crystal; method; remark; through-plane migration barrier (physisorbed state → TS) [eV]
one Ne atom on free-standing monolayer 1H-MoS2 with a double S vacancy spanning both faces at minimum separation; RPBE-D3(0) on r²SCAN+rVV10 geometries; "r2SCAN+rVV10 missed its lab check on the few such cases measured; bonds of the sheet break open; assumes that the spin changes freely; partly strain, at r2SCAN+rVV10's lattice constant"; 6.92